First-principles data

- reaction Co(iPr-amd)* → Co(CH3CH(CH2)NC(CH3)NCH(CH3)CH3)* + H* on Al/Co-terminated CoAl(110), iPr-amd: N,N'-diisopropylacetamidinate: harmonic transition-state theory on optB88-vdW//rev-vdW-DF2 (remark: the same calculation in rev-vdW-DF2 missed its lab check on barriers; the program warned about an electronic state) log10 of the forward rate coefficient in s⁻¹ at 200 °C 6.2, log10 of the forward rate coefficient in s⁻¹ at 300 °C 7.6, log10 of the forward rate coefficient in s⁻¹ at 400 °C 8.7, log₁₀(k_−1/s⁻¹), reverse step, per site with θ = 1 for each reacting adsorbate, T = 300 °C 5.0
- elementary step Rh(CH2CHCH2)3* → Rh(CH2CHCH2)2* + CH2CHCH2* on Rh(111) at an O precoverage of 10.2 nm⁻², slab cell with a surface area of 1.57 nm²: harmonic transition-state theory on r2SCAN+rVV10//rev-vdW-DF2 (remark: the same calculation in rev-vdW-DF2 missed its lab check on clean surfaces' barriers; the path may rise further; only an estimate, as no saddle converged; the slab's lower magnetic state isn't used; may be too fast, as any rise to the separated fragments isn't counted) log10 of the forward rate coefficient in s⁻¹ at 200 °C 11.0, log10 of the forward rate coefficient in s⁻¹ at 300 °C 11.3, log10 of the forward rate coefficient in s⁻¹ at 400 °C 11.5
- NH* + * → H* + N* on Si-terminated NbSi2(10-12), with * a surface site: harmonic transition-state theory on rev-vdW-DF2 (remark: this method missed its lab check on barriers; the surface itself rearranges) log10 of the forward rate coefficient in s⁻¹ at 200 °C -0.2, log10 of the forward rate coefficient in s⁻¹ at 300 °C 2.1, log10 of the forward rate coefficient in s⁻¹ at 400 °C 3.8, log₁₀(k_−1/s⁻¹), reverse step, per site with θ = 1 for each reacting adsorbate, T = 300 °C 2.7
- CHCCHCHCC* → CCHCHCC* + CH* on Ru(10-11): harmonic transition-state theory on rev-vdW-DF2 (remark: this method missed its lab check on barriers) log10 of the forward rate coefficient in s⁻¹ at 200 °C 3.7, log10 of the forward rate coefficient in s⁻¹ at 300 °C 5.5, log10 of the forward rate coefficient in s⁻¹ at 400 °C 6.8, log₁₀(k_−1/s⁻¹), reverse step, per site with θ = 1 for each reacting adsorbate, T = 300 °C 0.0
- dissociation of adsorbed N2 into 2 N adatoms on Ir(111) with NH preadsorbed at 7.8 nm⁻², slab cell with a surface area of 1.03 nm²: harmonic transition-state theory on rev-vdW-DF2 (remark: this method missed its lab check on clean surfaces' barriers; the layer rearranges into a higher form than its reference, and a lower one may exist) log10 of the forward rate coefficient in s⁻¹ at 200 °C -24.6, log10 of the forward rate coefficient in s⁻¹ at 300 °C -18.2, log10 of the forward rate coefficient in s⁻¹ at 400 °C -13.7, log₁₀(k_−1/s⁻¹), reverse step, per site with θ = 1 for each reacting adsorbate, T = 300 °C -2.7, common logarithm of the reaction probability per surface collision from the gas phase at 300 °C, layer blocking not included -30.4
- reaction Ni(cyclo[C(CHCH3)CHCHCHCH])* → Ni* + cyclo[C(CHCH3)CHCHCHCH]* on Ni-terminated δ-Ni2Si(100) (axes b < a < c): harmonic transition-state theory on optB88-vdW//rev-vdW-DF2 (remark: the same calculation in rev-vdW-DF2 missed its lab check on barriers) log10 of the forward rate coefficient in s⁻¹ at 200 °C 3.7, log10 of the forward rate coefficient in s⁻¹ at 300 °C 5.4, log10 of the forward rate coefficient in s⁻¹ at 400 °C 6.6, log₁₀(k_−1/s⁻¹), reverse step, per site with θ = 1 for each reacting adsorbate, T = 300 °C 9.4
- elementary step CHCO* + * → CHC* + O* on Co(0001): harmonic transition-state theory on optB88-vdW//rev-vdW-DF2 (remark: the same calculation in rev-vdW-DF2 missed its lab check on barriers) log10 of the forward rate coefficient in s⁻¹ at 200 °C -2.3, log10 of the forward rate coefficient in s⁻¹ at 300 °C 0.3, log10 of the forward rate coefficient in s⁻¹ at 400 °C 2.2, log₁₀(k_−1/s⁻¹), reverse step, per site with θ = 1 for each reacting adsorbate, T = 300 °C -3.3
- Co(CH2CHCH2)(CO)* → Co(CO)* + CH2CHCH2* on Co/Si-terminated CoSi(100) with 12.8 Si/nm² preadsorbed, slab cell with a surface area of 1.17 nm²: harmonic transition-state theory on optB88-vdW//rev-vdW-DF2 (remark: the same calculation in rev-vdW-DF2 missed its lab check on clean surfaces' barriers; the surface itself rearranges; the layer rearranges into a higher form than its reference, and a lower one may exist) log10 of the forward rate coefficient in s⁻¹ at 200 °C 2.8, log10 of the forward rate coefficient in s⁻¹ at 300 °C 4.7, log10 of the forward rate coefficient in s⁻¹ at 400 °C 6.0, log₁₀(k_−1/s⁻¹), reverse step, per site with θ = 1 for each reacting adsorbate, T = 300 °C -1.7
- reaction TiCpCl* → Ti(Cp)* + Cl* on N/Ti-terminated TiN(100): harmonic transition-state theory on optB88-vdW//rev-vdW-DF2 (remark: the same calculation in rev-vdW-DF2 missed its lab check on barriers) log10 of the forward rate coefficient in s⁻¹ at 200 °C -2.0, log10 of the forward rate coefficient in s⁻¹ at 300 °C 0.7, log10 of the forward rate coefficient in s⁻¹ at 400 °C 2.6, log₁₀(k_−1/s⁻¹), reverse step, per site with θ = 1 for each reacting adsorbate, T = 300 °C 10.6
- the reaction AlH3Br* → AlH2Br* + H* on Al-terminated Al3Ta(110): harmonic transition-state theory on r2SCAN+rVV10//rev-vdW-DF2 (remark: the same calculation in rev-vdW-DF2 missed its lab check on barriers) log10 of the forward rate coefficient in s⁻¹ at 200 °C 10.8, log10 of the forward rate coefficient in s⁻¹ at 300 °C 11.2, log10 of the forward rate coefficient in s⁻¹ at 400 °C 11.6, log₁₀(k_−1/s⁻¹), reverse step, per site with θ = 1 for each reacting adsorbate, T = 300 °C 12.2
- HCN(ads) → CN(ads) + H(ads) on TiSi(210) (Si termination, b < c < a setting): harmonic transition-state theory on rev-vdW-DF2 (remark: this method missed its lab check on barriers) log10 of the forward rate coefficient in s⁻¹ at 200 °C 4.1, log10 of the forward rate coefficient in s⁻¹ at 300 °C 5.7, log10 of the forward rate coefficient in s⁻¹ at 400 °C 6.9, log₁₀(k_−1/s⁻¹), reverse step, per site with θ = 1 for each reacting adsorbate, T = 300 °C 7.1, log10 of the reaction probability per incident gas molecule at 300 °C 0.0
- reaction W(N(CH3)2)* + H* → W* + HN(CH3)2* on W(110): harmonic transition-state theory on r2SCAN+rVV10//rev-vdW-DF2 (remark: the same calculation in rev-vdW-DF2 missed its lab check on barriers; the saddle is only one stage's, and another may be higher; DFT didn't follow the whole path) log10(kf/s⁻¹) at 200 °C, per site at unit coverages -1.7, log10(kf/s⁻¹) at 300 °C, per site at unit coverages 1.0, log10(kf/s⁻¹) at 400 °C, per site at unit coverages 2.9, log₁₀(k_−1/s⁻¹), reverse step, per site with θ = 1 for each reacting adsorbate, T = 300 °C 8.0
- dissociation of adsorbed CO into C and O adatoms on the Al-terminated RuAl(100) surface: harmonic transition-state theory on RPBE//rev-vdW-DF2 log10 of the forward rate coefficient in s⁻¹ at 200 °C 1.1, log10 of the forward rate coefficient in s⁻¹ at 300 °C 2.9, log10 of the forward rate coefficient in s⁻¹ at 400 °C 4.1, log₁₀(k_−1/s⁻¹), reverse step, per site with θ = 1 for each reacting adsorbate, T = 300 °C 1.5, log10 of the reaction probability per incident gas molecule at 300 °C -7.7
- loss of one H atom from adsorbed CHCHCHCHCH to the surface, forming CHCHCCHCH* and H*, on Al-terminated CuAl2(001) (θ phase): harmonic transition-state theory on rev-vdW-DF2 (remark: this method missed its lab check on barriers) log10 of the forward rate coefficient in s⁻¹ at 200 °C 3.8, log10 of the forward rate coefficient in s⁻¹ at 300 °C 5.5, log10 of the forward rate coefficient in s⁻¹ at 400 °C 6.8, log₁₀(k_−1/s⁻¹), reverse step, per site with θ = 1 for each reacting adsorbate, T = 300 °C 5.3
- MoOCl4(ads) → MoOCl3(ads) + Cl(ads) on Mo(110) at a Si precoverage of 10.7 nm⁻², slab cell with a surface area of 1.12 nm²: harmonic transition-state theory on RPBE//rev-vdW-DF2 (remark: the surface itself rearranges; an adsorbed state may be short-lived; it may split as it lands; a ligand has nearly left the adsorbed molecule; may be too fast, as any rise to the separated fragments isn't counted) log10 of the forward rate coefficient in s⁻¹ at 200 °C 9.2, log10 of the forward rate coefficient in s⁻¹ at 300 °C 9.7, log10 of the forward rate coefficient in s⁻¹ at 400 °C 10.1
- elementary step CH3N(CH2)CH2C(CH2)O* + * → CH2N(CH2)CH2C(CH2)O* + H* on Cu(111): harmonic transition-state theory on rev-vdW-DF2 (remark: this method missed its lab check on barriers) log10 of the forward rate coefficient in s⁻¹ at 200 °C 5.5, log10 of the forward rate coefficient in s⁻¹ at 300 °C 6.9, log10 of the forward rate coefficient in s⁻¹ at 400 °C 8.0, log₁₀(k_−1/s⁻¹), reverse step, per site with θ = 1 for each reacting adsorbate, T = 300 °C 11.2
- the reaction HfCl4* + H* → HfCl3* + HCl* on Si-terminated HfSi(210) (axes b < c < a): harmonic transition-state theory on RPBE//rev-vdW-DF2 (remark: a reactant or product has no intact minimum) log10(kf/s⁻¹) at 200 °C, per site at unit coverages -5.6, log10(kf/s⁻¹) at 300 °C, per site at unit coverages -2.1, log10(kf/s⁻¹) at 400 °C, per site at unit coverages 0.3
- the reaction SiBr2I2* → SiBrI2* + Br* on Si-terminated hexagonal MoSi2(10-11): harmonic transition-state theory on rev-vdW-DF2 (remark: this method missed its lab check on barriers; the surface itself rearranges) log10 of the forward rate coefficient in s⁻¹ at 200 °C 8.2, log10 of the forward rate coefficient in s⁻¹ at 300 °C 9.0, log10 of the forward rate coefficient in s⁻¹ at 400 °C 9.6, log₁₀(k_−1/s⁻¹), reverse step, per site with θ = 1 for each reacting adsorbate, T = 300 °C -2.7, log10 of the reaction probability per incident gas molecule at 300 °C -3.1
- SiCl3OC(CH3)(CHC(CH3)(O))* → SiCl2OC(CH3)(CHC(CH3)(O))* + Cl* on the Si-terminated IrSi(011) surface (b < a < c): harmonic transition-state theory on r2SCAN+rVV10//rev-vdW-DF2 (remark: the same calculation in rev-vdW-DF2 missed its lab check on barriers; a lower, chelated state may have been missed) log10 of the forward rate coefficient in s⁻¹ at 200 °C 3.3, log10 of the forward rate coefficient in s⁻¹ at 300 °C 4.9, log10 of the forward rate coefficient in s⁻¹ at 400 °C 6.0
- SiCl* + H* → HCl* + Si* on the silicon-terminated (112) surface of tetragonal WSi2: harmonic transition-state theory on optB88-vdW//rev-vdW-DF2 (remark: the same calculation in rev-vdW-DF2 missed its lab check on barriers) log10(kf/s⁻¹) at 200 °C, per site at unit coverages -2.7, log10(kf/s⁻¹) at 300 °C, per site at unit coverages 0.2, log10(kf/s⁻¹) at 400 °C, per site at unit coverages 2.2, log₁₀(k_−1/s⁻¹), reverse step, per site with θ = 1 for each reacting adsorbate, T = 300 °C 10.4
- decomposition of chemisorbed or physisorbed COH to surface-bound CO and H on Al/Sc-terminated Al3Sc(111): harmonic transition-state theory on rev-vdW-DF2 (remark: this method missed its lab check on barriers) log10 of the forward rate coefficient in s⁻¹ at 200 °C 8.8, log10 of the forward rate coefficient in s⁻¹ at 300 °C 9.6, log10 of the forward rate coefficient in s⁻¹ at 400 °C 10.1, log₁₀(k_−1/s⁻¹), reverse step, per site with θ = 1 for each reacting adsorbate, T = 300 °C -1.6
- elementary step CH2NCH2* → CH2NCH* + H* on β-Mo2N(001) (Mo/N termination): harmonic transition-state theory on r2SCAN+rVV10//rev-vdW-DF2 (remark: the same calculation in rev-vdW-DF2 missed its lab check on barriers; the program warned about an electronic state) log10 of the forward rate coefficient in s⁻¹ at 200 °C 9.1, log10 of the forward rate coefficient in s⁻¹ at 300 °C 9.8, log10 of the forward rate coefficient in s⁻¹ at 400 °C 10.3, log₁₀(k_−1/s⁻¹), reverse step, per site with θ = 1 for each reacting adsorbate, T = 300 °C 7.1
- reaction Al(CH3)(Cp)* → Al(CH3)* + (Cp)* on Al-terminated Al3Ti(110): harmonic transition-state theory on optB88-vdW//rev-vdW-DF2 (remark: the same calculation in rev-vdW-DF2 missed its lab check on barriers) log10 of the forward rate coefficient in s⁻¹ at 200 °C 10.5, log10 of the forward rate coefficient in s⁻¹ at 300 °C 10.9, log10 of the forward rate coefficient in s⁻¹ at 400 °C 11.2, log₁₀(k_−1/s⁻¹), reverse step, per site with θ = 1 for each reacting adsorbate, T = 300 °C 8.9
- SiBr2I2* → SiBrI2* + Br* on C49 TiSi2(021) (Si-terminated, a < c < b setting): harmonic transition-state theory on rev-vdW-DF2 (remark: this method missed its lab check on barriers; the path may rise further; only an estimate, as no saddle converged) log10 of the forward rate coefficient in s⁻¹ at 200 °C 13.0, log10 of the forward rate coefficient in s⁻¹ at 300 °C 13.1, log10 of the forward rate coefficient in s⁻¹ at 400 °C 13.1, log10 of the reaction probability per incident gas molecule at 300 °C -0.3